A Cl atom (bonded to Sn; one of 2 alike) of intact adsorbed SnCl4 on adsorbate-free CoSi₂(111) cut to expose an intact Si-Co-Si sandwich layer (coverage 0.91 per nm²) was studied in r2SCAN+rVV10 (remark: partly dissociated, with a bond stretched by over 18%; at best metastable, as a reacted form is lower), where its bond distance R(Cl–Sn) equals 2.35 Å and its height along the surface normal, measured from the adsorbate-free slab's topmost heavy atom equals 3.6 Å.